DFT results

CdBe$_2$Se$_2$S (space group #9) | HSE06 | average bond length from S to its 2 closest atoms: 2.135 Å | average bond length from Se to its 2 closest atoms: 2.242 Å
ordered In$_{0.5}$Al$_{0.5}$Se$_{0.75}$S$_{0.25}$ (space group #8) | r2SCAN | average bond length from S to its 2 closest atoms: 2.240 Å | average bond length from Se to its 2 closest atoms: 2.385 Å
ordered Si$_2$Se$_{0.5}$S$_{0.5}$ (space group #2) | r2SCAN+rVV10 | average bond length from S to its 2 closest atoms: 2.177 Å
ordered BaPdSe$_{0.5}$S$_{1.5}$ (space group #6) | r2SCAN | average bond length from S to its 2 closest atoms: 2.370 Å | average bond length from Se to its 2 closest atoms: 2.494 Å
ordered Sn$_{0.25}$Ge$_{0.5}$Si$_{0.25}$Se$_{1.75}$S$_{0.25}$ (space group #1) | HSE06 | average bond length from S to its 2 closest atoms: 2.279 Å
SnWMoSe$_5$S (space group #8) | r2SCAN+D3(BJ) | average bond length from S to its 2 closest atoms: 2.393 Å | average bond length from Se to its 2 closest atoms: 2.593 Å
Sr$_2$Ag$_2$ZrSe$_3$S$_2$ (space group #12) | HSE06 | average bond length from S to its 2 closest atoms: 2.637 Å | average bond length from Se to its 2 closest atoms: 2.627 Å
ordered SiSe$_{0.75}$S$_{0.25}$ (space group #1) | r2SCAN+rVV10 | average bond length from S to its 2 closest atoms: 2.165 Å
In2Ga2TeS3 (space group Fmm2) | r2SCAN | average bond length from S to its 2 closest atoms: 2.304 Å
ordered RbAlSe$_{0.5}$S$_{1.5}$ (space group #6) | HSE06 | average bond length from S to its 2 closest atoms: 2.251 Å | average bond length from Se to its 2 closest atoms: 2.384 Å